Simulation summary

zinc-blende InP, complex formed by interstitial H and N on the P site (Hᵢ–N_P), charge state 0, C_3v symmetry by PBEsol at r2SCAN's lattice => H–N bond length at the defect (64-site supercell, single k-point) 1.049 Å